crystal, case, theory, remark, result
the reaction SiHCl* → SiH* + Cl* on Rh(100), -, harmonic transition-state theory on r2SCAN+rVV10//rev-vdW-DF2, the same calculation in rev-vdW-DF2 missed its lab check on barriers; the saddle is mainly another motion than the bond's breaking, log10(kf/s⁻¹) at 200 °C 12.3; log10(kf/s⁻¹) at 300 °C 12.3; log10(kf/s⁻¹) at 400 °C 12.2; base-10 logarithm of the per-site reverse rate constant in s⁻¹ at 300 °C and unit coverages -0.1
dissociative step H₂* → 2 H* on the Ir(211) slab precovered to 2.2 MeCp nm⁻², 1.82 nm² cell, harmonic transition-state theory on optB88-vdW//rev-vdW-DF2, "the same calculation in rev-vdW-DF2 missed its lab check on clean surfaces' barriers; it may split as it lands; the barrier may be too high, as the path starts above the reactants' lowest state; the saddle is mainly another motion than the bond's breaking", log10(kf/s⁻¹) at 200 °C 7.5; log10(kf/s⁻¹) at 300 °C 8.2; log10(kf/s⁻¹) at 400 °C 8.7